Simulation summary

Q: What does r2SCAN give for TiGeRuO6 in Cmm2?
A: The density ρ is 5.81 g cm⁻³, the decomposition energy (negative if stable) is 35 meV per atom and the crystal binding energy relative to isolated atoms is 5.62 eV/atom.